r2SCAN gives MoNiRh (Imm2) an absorption cross section per unit volume of a small sphere in water from 400 to 700 nm of 7.2 μm²/μm³ and an absorption cross section per unit volume of a small sphere in water from 700 to 1350 nm of 2.8 μm²/μm³.

r2SCAN predicts that YbB<sub>12</sub> (Fm-3m) has a real part ε<sub>1</sub> of the complex permittivity for 633 nm light of 5.8 and an ε″(633 nm) of 10.